Calculated properties

crystal & space group & case & theory & remark & formation energy E$_{f}$ [eV] \\
\hline
Zn3SSeTe & Pm & neutral S monovacancy (V_S) (site 2 of 2), 24-atom cell, from the pure elements & r²SCAN+rVV10+SOC & - & 4.10 \\
gold silver sulfide AuAgS$_{4}$ & P2/c & neutral point defect $\mathrm{Ag_{Au}}$, 24 atoms per supercell, pure elements as reference & r²SCAN-L & - & 0.28 \\
copper germanide Cu$_{2}$Ge & P4/nmm & neutral point defect $\mathrm{V_{Cu}}$ (12-fold site), in the copper-rich limit, using a cell of 24 atoms & DFT (r2SCAN) & - & 0.69 \\
Pt$_{6}$Zn$_{8}$Al intermetallic & R$\bar{3}$ & neutral point defect $\mathrm{H_{i}}$, 30 atoms per supercell, pure elements as reference & hybrid DFT (HSE06) & doubtful: it includes the strain energy of another functional's geometry & 0.18 \\
Pb4SSeTe2 & #10 & neutral Pb vacancy (V_Pb) (next to 1 S, 2 Se and 3 Te), 32-atom cell, from the pure elements & DFT (r2SCAN) & - & 2.49 \\
hafnium germanate (HfGeO$_{4}$) & I4$_{1}$/amd & neutral point defect $\mathrm{H_{i}}$, 36 atoms per supercell, pure elements as reference & DFT (r2SCAN) & - & 2.26 \\
K2Ca2SbBi & P4mm & neutral Sb-on-Bi antisite, 24-atom cell, from the pure elements & DFT (r2SCAN) & - & -0.33 \\
ScZn2BiO6 & R3 & neutral Sc-on-Zn antisite (site 1 of 2), 40-atom cell, from the pure elements & DFT (r2SCAN) & - & -5.46 \\
RhPdCuAl intermetallic & F$\bar{4}$3m & neutral point defect $\mathrm{Al_{Rh}}$, 32 atoms per supercell, pure elements as reference & r²SCAN+SOC & - & 0.97 \\
H$_{3}$CuZnO$_{3}$Cl & P2$_{1}$/m & neutral point defect $\mathrm{V_{H}}$ (site 1 of 2), 36 atoms per supercell, pure elements as reference & SevenNet-l3i5 (machine-learned potential) & - & 1.58 \\
Zn2SnSe4 & I-42m & neutral Se vacancy, 35-atom cell, from the pure elements & DFT (PBEsol) & - & 1.71 \\
PdSn$_{2}$ intermetallic & Fm$\bar{3}$m & neutral point defect $\mathrm{V_{Sn}}$, in the palladium-rich limit, using a cell of 24 atoms & r²SCAN+rVV10 & - & 0.51 \\